When a C atom occupying an O lattice site adjacent to a C atom occupying an Al lattice site in α-Al2O3 (R-3c, No. 167) (charge 0, spin 1/2, about C1 symmetry, nucleus: O with 4 Al at 1.86 to 1.98 Å, 2.78 Å from the atom with the most spin) is calculated with HSE06, the isotropic ¹⁷O hyperfine coupling a is -16.1 MHz, the axial ¹⁷O hyperfine coupling b (A∥ = a + 2b) is -6.07 MHz, the quadrupole coupling eQVzz/h of ¹⁷O is 2.30 MHz, the field-gradient asymmetry η is 0.57, the net spin on the atom (in its Voronoi cell) is 0.036 electrons and the net s spin on the atom (in its PAW sphere) is 0.002 electrons.
When a (111) superlattice of perovskite BaTiO3 and BaZrO3 (3 and 1 cation planes in turn, stress-free) is calculated with PBEsol (remark: not checked against measurements), the energy relative to 0.75 perovskite BaTiO3 + 0.25 perovskite BaZrO3 is 17.5 meV per formula unit.
We ran ωB97M-V/SMD//B3LYP-D4 on the first intermediate in the aqueous cleavage of the Si-N bond of Si(NHSiH3)2(OH)-NHSiH3 (a cluster model of silicon nitride) by HO2⁻ (keeping its O-O bond) (3 further explicit waters, etchant at 1 mol/L, associative path; at this point: adduct) and found that its Si-N Wiberg bond order (bond to the leaving group) is 0.67, its intrinsic atomic orbital charge on the central Si is 1.73 e and its intrinsic atomic orbital charge on the leaving N is -1.16 e.
When a Ga atom occupying an In lattice site adjacent to a C atom occupying an O lattice site in cubic In2O3 (lowest-energy configuration for each charge state) is calculated with DD-r2SCAN (remark: not checked against measurements), the transition level above valence band (+4/+3) is 2.60 eV, the pressure coefficient of the transition level's height above the valence band (+4/+3) is -22 meV/GPa and the pressure coefficient of the transition level's depth below the conduction band (+4/+3) is 58 meV/GPa.
We ran r2SCAN on a N atom occupying an O lattice site adjacent to a C atom occupying an O lattice site in HfZrO4 (Pc, No. 7) (polar orthorhombic phase, Hf and Zr in alternate (001) planes, charge -1, at a 4-fold site of O and a 3-fold site of O, C1 symmetry, atom: the defect's C, with 1 N, 4 Zr, 2 Hf and 3 O as neighbours) and found that its on-site force constant (stiffest axis, with all other atoms held) is 23.3 eV/Å², its on-site force constant (middle axis, with all other atoms held) is 14.1 eV/Å² and its on-site force constant (softest axis, with all other atoms held) is 8.97 eV/Å².
We ran RPBE on diffusion of the pair of substitutional Mg and a vacancy on Ru sites along the Σ3 (112)[1-10] symmetric tilt grain boundary in CsCl-type RuAl (remark: not checked against measurements) and found that its migration barrier (along [1-10]) is 2.43 eV, its migration barrier (along [11-1]) is 3.44 eV, its migration barrier in the easiest direction minus the bulk's is 0.24 eV and its migration barrier in the easiest direction minus the bulk's, plus the segregation energy is -0.67 eV.
When an antiparallel bilayer of GaSe-type AlS on GaS with its upper layer shifted 5/12 of the cell's long diagonal from AbbA AccA stacking (sites lettered from the bottom, anions in capitals, strained to a common lattice, AbbA BaaB is at 1/3) is calculated with r2SCAN+rVV10 (remark: not checked against measurements), the energy relative to AbbA BaaB stacking is 7.03 meV per unit cell, the interlayer spacing between the facing atomic planes is 3.298 Å and the electrostatic potential step (vacuum above minus below) is 18.9 mV.
We ran r2SCAN on substitutional indium (In_Al) near the interface in an amorphous Al2O3-on-InGa3Zn2O8 stack, both layers amorphous (within a-InGa3Zn2O8, 0.0 Å beyond interface 2, first shell of 4 O) (remark: one site in one model; shallow levels aren't counted) and found that its stable charge with the Fermi level at the VBM of amorphous InGa3Zn2O8 is 1 e and its stable charge with the Fermi level at the CBM of amorphous InGa3Zn2O8 is 0.00 e.
When SiH3SiHSiH3 on Ni-terminated δ-Ni2Si(100) (b < a < c setting) with 2.9 CH2CHCH2 nm⁻² preadsorbed (cell cross-section 1.05 nm^2) is calculated with RPBE//rev-vdW-DF2 (remark: the same calculation in rev-vdW-DF2 missed its lab check on clean surfaces; the layer rearranges into a higher form than its reference, and a lower one may exist; an adsorbate has partly split; an adsorbed state may be short-lived), the formation energy (against SiH4(g) and H2(g)) is -0.05 eV.
We ran r2SCAN with HSE06 band edges on a La atom occupying an Al lattice site in Ga7AlAs8 (F-43m, No. 216) (atomically ordered alloy) and found that its only stable charge is 0.00 e.
We ran ωB97M-V//ωB97X-D3(BJ) on the gas-phase ligand exchange Pt(MeCp)(CH3)3 + SiH(CH3)3 → PtH(MeCp)(CH3)2 + Si(CH3)4 and found that its Eckart tunneling factor at the highest transition state (100 °C) is 1, its Eckart tunneling factor at the highest transition state (200 °C) is 1, its Eckart tunneling factor at the highest transition state (300 °C) is 1 and its Eckart tunneling factor at the highest transition state (400 °C) is 1.
We ran ωB97X-D3(BJ) on the gas-phase oxidative-addition pathway from Ir(CH2CHCH2)(CO)3 + CH3OH to IrH(CH2CHCH2)(CH3O)(CO)3 and found that its O-H distance (broken bond, in the product) is 2.60 Å, its O-H Mayer bond order (broken bond, in the product) is 0.00, its Ir-O distance (new bond in the product) is 2.03 Å, its Ir-O Mayer bond order (new bond in the product) is 0.65, its Ir-H distance (new bond in the product) is 1.60 Å and its Ir-H Mayer bond order (new bond in the product) is 0.83.
We ran RPBE on r2SCAN geometries on vacancy-mediated Zn diffusion in IrSi (Pnma, No. 62) (substitutional on the Si site, paired with a Si vacancy, b < a < c setting) (remark: not checked against measurements; activation energies built on it missed their lab check) and found that its migration barrier (along [010]) is 0.94 eV, its upper bound on the migration barrier (in all three dimensions) is 1.66 eV and its top of the highest hop in which the guest moves (above the lowest guest-vacancy pair) is 0.48 eV.
When the SiH2N(CH3)2–H bond-breaking step SiH3N(CH3)2* → SiH2N(CH3)2* + H* on Si-terminated t-MoSi2(112) with 4.0 N(CH3)2 nm⁻² preadsorbed (cell cross-section 1.24 nm^2) is calculated with optB88-vdW//rev-vdW-DF2 (remark: the same calculation in rev-vdW-DF2 missed its lab check on clean surfaces' barriers; the surface itself rearranges), the activation barrier from the adsorbed reactant is 1.31 eV and the energy of the transition state relative to the gas-phase reactant is 0.79 eV.
When O at a subsurface interstitial site of the N-terminated ε-phase TaN(10-11) surface (weakest-bound of 8 O_ads per cell (9.5 nm⁻²) taken to its lowest-energy site with depth between 2.15 and 4.3 Å, the rest remaining O_ads) is calculated with rev-vdW-DF2 (remark: the layer reconstructs the surface, and other reconstructions may be lower; a whole plane shifted sideways, so it may depend on the slab's size; metastable, as a structure with a displaced host atom lies lower), the largest displacement of a host atom (in the cell, from all its O atoms together) is 0.86 Å and the strain energy of the host lattice (in the cell, from all its O atoms together) is 10.93 eV.
When Si2H6* → SiH3SiH2* + H* over RuSi(110) in the CsCl structure type, Ru/Si-terminated, carrying 2.1 TMM/nm² (0.97 nm² cell, tmm: trimethylenemethane) is calculated with r2SCAN+rVV10//rev-vdW-DF2 (remark: the same calculation in rev-vdW-DF2 missed its lab check on clean surfaces' barriers), the energy of the transition state relative to the gas-phase reactant is -2.32 eV and the energy of the transition state less that on the clean surface, both relative to the gas is 0.21 eV.